Calculated properties

With DFT (PBEsol), we obtain for a W(110)/a-Al2O3/W(110) MIM stack with an additional O areal density of 6.2 nm⁻² (interface 2) (remark: one small model of the interface; the same calculation in HSE06 failed its lab check on electron barriers) a ΦB,p at the metal/oxide interface of 2.82 eV.

With HSE06 hybrid DFT, we obtain for a stack of monoclinic HfO2(010) between TiN(001) electrodes with 7.5 more O per nm² (interface 2) (remark: one small model of the interface; this method failed its lab check on electron barriers) a ΦB,p at the metal/oxide interface of 3.45 eV.

Calculations on a stack of monoclinic HfO2(001) between TaC(001) electrodes (interface 2) with DFT (PBEsol) (remark: one small model of the interface; the same calculation in HSE06 failed its lab check on electron barriers) yield a ΦB,p at the metal/oxide interface of 3.45 eV.

With HSE06 hybrid DFT, we obtain for a metal–insulator–metal stack of a-Ta2O5 between TiN(001) electrodes, with 5.2 more O atoms per nm² (interface 2) (remark: one small model of the interface; this method failed its lab check on electron barriers) a ΦB,p at the metal/oxide interface of 2.76 eV.